DFT results

* elemental silicon-I, substitutional Sn dopant complexed with interstitial Si (Sn_Si–Si_i), charge +1, spin 1/2, about Cs symmetry, nucleus: Si with 4 Si at 2.35 to 2.44 Å and 1 Sn at 2.68 Å, 2.43 Å from the atom with the most spin, mean of 2 alike: r²SCAN on HSE06 geometries (remark: this charge is never the stable one; the isotropic part lacks core polarization) isotropic ²⁹Si hyperfine coupling a -39.8 MHz, axial ²⁹Si hyperfine coupling b (A∥ = a + 2b) -2.95 MHz
* alpha-quartz SiO2 in P3221, B on Si's site next to P on Si's site, charge -1, spin 1/2, about C1 symmetry, nucleus: Si with 4 O at 1.60 to 1.63 Å, 3.13 Å from the atom with the most spin: PBEsol on HSE06 geometries (remark: this charge is never the stable one; the isotropic part lacks core polarization) isotropic ²⁹Si hyperfine coupling a -16.4 MHz, axial ²⁹Si hyperfine coupling b (A∥ = a + 2b) -2.22 MHz
* 4H-carborundum in P63mc, hexagonal, O dopant on a C site (O_C), 4H polytype, charge +1, spin 1/2, on the hexagonal site of C, about Cs symmetry, nucleus: Si with 4 C at 1.87 to 1.89 Å, 2.89 Å from the atom with the most spin, mean of 2 alike: PBEsol on HSE06 geometries (remark: the isotropic part lacks core polarization) isotropic ²⁹Si hyperfine coupling a -35.2 MHz, axial ²⁹Si hyperfine coupling b (A∥ = a + 2b) -1.66 MHz
* beta-Si3N4 in P63/m, C on N's site next to a vacancy of N, charge +1, spin 1/2, on the N site with 3 Si at a mean 1.74 Å and the N site with 3 Si at a mean 1.74 Å, about C1 symmetry, nucleus: Si with 3 N at 1.73 to 1.75 Å and 1 C at 1.85 Å, 1.85 Å from the atom with the most spin: PBEsol on HSE06 geometries (remark: this charge is never the stable one; the isotropic part lacks core polarization) isotropic ²⁹Si hyperfine coupling a 28.4 MHz, axial ²⁹Si hyperfine coupling b (A∥ = a + 2b) -0.89 MHz
* sinoite (disilicon dinitride oxide), Ti dopant on a Si site (Ti_Si), charge -1, spin 1/2, about C1 symmetry, nucleus: Si with 1 O at 1.64 Å and 3 N at 1.67 to 1.75 Å, 2.99 Å from the atom with the most spin: HSE06 (remark: the isotropic part lacks core polarization) isotropic ²⁹Si hyperfine coupling a -19.5 MHz, axial ²⁹Si hyperfine coupling b (A∥ = a + 2b) -0.96 MHz